{"formula": "Pb2UTeO8", "sg": "P21/c", "case": "(001) surface, ending in O over Pb, from the bulk band edges", "xc": "HSE06 hybrid DFT", "conduction band minimum below the vacuum level [eV]": 3.11}
{"formula": "InxAl1−xP (x = 0.369)", "sg": "F-43m, cubic", "case": "chemically disordered alloy", "xc": "HSE06 hybrid DFT", "calculated electronic band gap E_g with SOC included [eV]": 2.28, "calculated minimum of E_c(k) − E_v(k) over the k-points evaluated [eV]": 2.98, "calculated bandgap bowing coefficient b [eV]": 0.09}
{"formula": "Sc2Te1.5S1.5", "sg": "Fddd, orthorhombic", "case": "chemically disordered alloy", "xc": "r2SCAN+rVV10", "volume per atom [A^3/atom]": 25.2}
{"formula": "(010)-oriented BaCrF5 surface", "sg": "P2_12_12_1, orthorhombic", "case": "F-terminated, with 2 F beneath", "xc": "r2SCAN+U", "energy of filled surface states above the top of the valence band [eV]": 0.54, "energy of the lowest unoccupied surface state below the CBM [eV]": 1.00, "isotropic part of the surface stress tensor (positive for tension) [N/m]": 0.7}
{"formula": "(110)-oriented ordered AgGaTe1.5S0.5 surface", "sg": "C2, monoclinic", "case": "S-terminated, with Ga beneath, from the bulk band edges", "xc": "r2SCAN+rVV10", "conduction band minimum below the vacuum level [eV]": 4.55}
{"formula": "CaIrO6Sr3", "sg": "R-3c, rhombohedral", "case": "neutral missing Sr atom, at the Sr-rich extreme", "xc": "r2SCAN meta-GGA", "ΔM_tot [μB]": 2}
{"formula": "(001)-oriented chalcopyrite GaAs0.5P0.5 surface", "sg": "I-42d, tetragonal", "case": "terminated by a half-occupied layer of Ga, with AsP beneath, from the bulk band edges", "xc": "HSE06 hybrid DFT", "ionization energy [eV]": 5.10}
{"formula": "Ge3Ni5", "sg": "C2/c, monoclinic", "case": "neutral missing Ge atom, Wyckoff position 8f (0.15, 0.07, 0.55), in the Ge-rich limit", "xc": "r2SCAN meta-GGA", "defect formation enthalpy ΔH_f [eV]": 1.97}
{"formula": "BiCu2LaO2S2", "sg": "P4mm, tetragonal", "case": "F dopant on an O site, at the allowed chemical potentials that minimize its formation energy", "xc": "r2SCAN with HSE06 band edges", "remark": "further charges may be stable", "formation energy ΔE_f with the Fermi level at the center of the bandgap [eV]": 0.67}
{"formula": "ordered MgSe0.8S0.2", "sg": "Immm, orthorhombic", "case": "Li dopant on a Mg site, 2a site at (0, 0, 0)", "xc": "HSE06 hybrid DFT", "remark": "further charges may be stable", "acceptor ionization energy (0/1−) [eV]": 0.03, "charge-state transition level (0/1−) under the CBM [eV]": 2.67}
{"formula": "(21-30)-oriented H7Mg3Re surface", "sg": "P6_3/mmc, hexagonal", "case": "terminated by a half-occupied layer of H, with 2 H (out of Mg2H3), Mg2H (out of Mg2H3), a half-occupied layer of H and Mg2Re2 beneath, from the bulk band edges", "xc": "r2SCAN meta-GGA", "conduction band minimum below the vacuum level [eV]": 1.89}
{"formula": "As3SbSe6", "sg": "P2_1/m, monoclinic", "case": "H interstitial, at the allowed chemical potentials that minimize its formation energy", "xc": "r2SCAN+rVV10 with HSE06 band edges", "defect formation energy at the valence band maximum (q = +1) [eV]": 0.65, "defect formation energy at the valence band maximum (q = -1) [eV]": 2.06}